rev-vdW-DF2 predicts that the elementary step Co(PF3)* + * → Co* + PF3* on CoSi(100) (Co/Si termination) (remark: this method puts whole depositions too far uphill) has a reaction energy at infinite separation of the adsorbed species of 0.03 eV. rev-vdW-DF2//r2SCAN+rVV10 predicts that the reaction aniline → NHPh* + H* (by N-H scission, opening one of the surface's Si-Ge bonds) on 2×1 reconstruction of the Si0.5Ge0.5 (100) surface terminated with one hydrogen per dimerized atom (surface cell area 1.22 nm²) (remark: not checked against measurements; one random arrangement of the alloy) has a reaction energy from the separated reactants to the adsorbed products of -0.41 eV. rev-vdW-DF2//r2SCAN+rVV10 predicts that the etch step *NbBr + *Br → NbBr2(g) (the Nb is an adatom, and takes Br from the terrace) on Nb(110) with 0.8 Br/nm² on the terrace (1.23 nm² supercell) (remark: not checked against measurements; its electronic state is in doubt) has an energy change of the surface reaction up to the adsorbed products, without desorption of 0.01 eV. r2SCAN+rVV10//rev-vdW-DF2 predicts that Mo(C6H6)(CO)(ads) → Mo(CO)(ads) + C6H6(ads) on O-covered Mo(110), initial O coverage 8.0 atoms nm⁻² (supercell area of 1.12 nm²) (remark: this method puts whole depositions too far uphill; the layer rearranges into a higher form than its reference, and a lower one may exist) has a reaction energy at infinite separation of the adsorbed species of 0.58 eV. r2SCAN+rVV10//rev-vdW-DF2 predicts that the dissociation step *cyclo[CH(SiH)CHCHCHCH] → *C5H5 + *SiH on TiSi(210) (Si-terminated, axes b < c < a) (remark: not checked against measurements) has a reaction energy at infinite separation of the adsorbed species of -0.27 eV. r2SCAN on r2SCAN+rVV10 geometries predicts that the reaction In-O + H2O → In-OH + H-O of one molecule with one In-O bond in In2O3 glass (for one 2.02 Å In–O bond chosen for its low-energy transition state, attacked In coordinated by 6 O, leaving O by 3 In, In–O–In angles 98° and 138° to that bond) (remark: the same calculation in r2SCAN+rVV10 missed its lab check on reaction energies; a learned potential made the glass; other bonds change too; the search is unsure in glasses with a metal; the attacked bond doesn't fully break) has a Δ_rE relative to the infinitely separated molecule and glass, negative if exoergic of -0.41 eV. RPBE//rev-vdW-DF2 gives CH3C(a) → CH2C(a) + H(a) on the Rh(111) facet (remark: not checked against measurements) a reaction energy at infinite separation of the adsorbed species of 0.42 eV. r2SCAN on r2SCAN+rVV10 geometries predicts that the reaction P=O + H2O → P(OH)-OH of one molecule with one P=O bond in B- and P-doped silica glass with B:P:Si = 3:2:14 (simulated as Si28B6P4O75) (one site chosen for a low-lying TS, bond length 1.46 Å, attacked P neighbors: 4 O, double-bond O neighbors: 1 P) (remark: the same calculation in r2SCAN+rVV10 missed its lab check on reaction energies; the glass is a bond-switching model; other bonds change too) has a Δ_rE relative to the infinitely separated molecule and glass, negative if exoergic of 0.13 eV. r2SCAN+rVV10//rev-vdW-DF2 gives the reaction OSiO* → SiO* + O* on Ir(211) (remark: not checked against measurements) a reaction energy at infinite separation of the adsorbed species of -0.11 eV. r2SCAN+rVV10 gives the reaction B-C + HF → B-F + H-C of one molecule with one B-C bond in H-containing amorphous SiBCN (8 at.% H, simulated as Si28B24N54C8H10) (at one B–C bond (1.55 Å) chosen for its low-lying transition state, where the attacked B has 2 N and 1 C neighbors and the leaving C has 3 B and 1 Si, at 93°, 99° and 105° to the bond) (remark: this method missed its lab check on reaction energies; the glass is a bond-switching model; this glass's gap and easiest reactions may be those of defects) a Δ_rE relative to the infinitely separated molecule and glass, negative if exoergic of -0.62 eV. rev-vdW-DF2 predicts that the reaction Al(CH3CH(CH2)CH3)3Cl* + TiCpCl2* → Al(CH3CH(CH2)CH3)2Cl* + Ti(CH3CH(CH2)CH3)CpCl2* on Al-terminated Al3Ti(110) (remark: this method puts whole depositions too far uphill) has a reaction energy at infinite separation of the adsorbed species of 0.43 eV. RPBE//r2SCAN+rVV10 gives the reaction PhSH → SPh* + H* (by S-H scission, with the H going to the surface's N; PhSH = benzenethiol) on bare TiN(100) surface (surface cell area 1.16 nm²) (remark: not checked against measurements) a reaction energy from the separated reactants to the adsorbed products of 0.19 eV. rev-vdW-DF2 gives the reaction C2* → 2 C* on Sc/Si-terminated ScSi(010) (axes c < a < b) (remark: not checked against measurements) a reaction energy at infinite separation of the adsorbed species of 1.30 eV. RPBE//rev-vdW-DF2 predicts that NiSi(111), Ni/Si-terminated: cyclo[CH2CH2CH2CHCH]* → cyclo[CH2CH2CHCHCH]* + H* (remark: not checked against measurements) has a reaction energy at infinite separation of the adsorbed species of -0.41 eV. rev-vdW-DF2 gives SiCl2N(CH3)2* → SiClN(CH3)2* + Cl* on the Si-terminated NbSi2(10-12) surface (remark: not checked against measurements) a reaction energy at infinite separation of the adsorbed species of -0.35 eV. rev-vdW-DF2 on r2SCAN+rVV10 geometries gives the reaction Si-H + CH3OH → Si-OCH3 + H2 of one molecule with one Si-H bond in amorphous hydrogenated silicon carbonitride (a-SiCN:H) containing 39 at.% hydrogen (Si36N22C28H54 model) (one representative site: d(Si–H) = 1.5 Å, attacked Si neighbors 1 H + 1 N + 2 C, leaving H neighbors 1 Si) (remark: the same calculation in r2SCAN+rVV10 missed its lab check on reaction energies; the glass is a bond-switching model) a ΔE_rxn (vs. free molecule + empty glass, by-product removed to the gas phase, negative = favourable) of -1.05 eV.